Calculated properties

| crystal | symmetry | method | remark | result |
|---|---|---|---|---|
| BeZnSi2P4 | #82 | r²SCAN | signs depend on the cell's orientation | electrons' part of the Pockels coefficient (r63) 1.70 pm/V; electrons' part of the Pockels coefficient (r41) 1.67 pm/V; electrons' part of the Pockels coefficient (r51) 0.08 pm/V; electrons' part of the Pockels coefficient (r13) 0.08 pm/V |
| Mo2Se3S | #156 | r2SCAN and r2SCAN+rVV10 | signs depend on the cell's orientation | electrons' part of the Pockels coefficient (r33) 2.30 pm/V; electrons' part of the Pockels coefficient (r22) 0.08 pm/V; electrons' part of the Pockels coefficient (r51) 0.05 pm/V; electrons' part of the Pockels coefficient (r13) 0.02 pm/V |
| InAl2F9 | #150 | r²SCAN | signs depend on the cell's orientation | electrons' part of the Pockels coefficient (r41) 0.00 pm/V; electrons' part of the Pockels coefficient (r11) -0.21 pm/V |
| DyAgTe2 | #113 | r2SCAN and r2SCAN+rVV10 | signs depend on the cell's orientation | electrons' part of the Pockels coefficient (r41) 0.13 pm/V; electrons' part of the Pockels coefficient (r63) 0.12 pm/V |
| BeSeO3·H2O | #19 | r²SCAN | signs depend on the cell's orientation | electrons' part of the Pockels coefficient (r63) -0.06 pm/V; electrons' part of the Pockels coefficient (r52) -0.06 pm/V; electrons' part of the Pockels coefficient (r41) -0.05 pm/V |
| Pb3Zr2TiO9 | #8 | r²SCAN | signs depend on the cell's orientation | electrons' part of the Pockels coefficient (r53) 0.90 pm/V; electrons' part of the Pockels coefficient (r11) 0.99 pm/V; electrons' part of the Pockels coefficient (r33) -0.25 pm/V; electrons' part of the Pockels coefficient (r23) -0.32 pm/V; electrons' part of the Pockels coefficient (r42) -0.32 pm/V; electrons' part of the Pockels coefficient (r31) 0.84 pm/V |
| GeAs4S8 | F-43m | r²SCAN | signs depend on the cell's orientation | electrons' part of the Pockels coefficient (r41) 0.70 pm/V |
| Pb3ZrTi2O9 | #8 | r²SCAN | signs depend on the cell's orientation | electrons' part of the Pockels coefficient (r13) -1.06 pm/V; electrons' part of the Pockels coefficient (r62) 1.36 pm/V; electrons' part of the Pockels coefficient (r33) 1.38 pm/V; electrons' part of the Pockels coefficient (r11) 1.32 pm/V; electrons' part of the Pockels coefficient (r53) 0.22 pm/V; electrons' part of the Pockels coefficient (r42) 0.91 pm/V |